DFT results

Compound	System	Method	Remark	Bader atomic charge of Zr [e]	Total Bader charge on the ligands [e]	Displacement of the Zr atom toward the vacuum [angstrom]	Minimum Zr-surface bond length [angstrom]	Number of bonds still linking the Zr atom to the surface
fluorinated m-ZrO2(-111), F areal density 18.0 × 10¹⁴ cm⁻²	top Zr atom (originally bonded to already come out onto the surface, 6.4 Å from its site, and has 6 F) carrying 3 Br (the surface has 3 F fewer), rebuilt surface structure, A_cell = 1.33 nm²	r2SCAN+rVV10	a state may be metastable; the surface has many rebuilt forms, and lower ones may exist; the surface is metastable, as it has a lower form	2.44	-1.64	0.02	2.20	3
β-ZrF4(100) decorated with a single ZrF4 unit	added Zr atom (originally bonded to 6 F) carrying 3 hfac (the surface has 3 F fewer), A = 1.54 nm² per surface cell	r2SCAN+rVV10	crowded by its periodic images	2.83	-1.96	0.38	2.06	3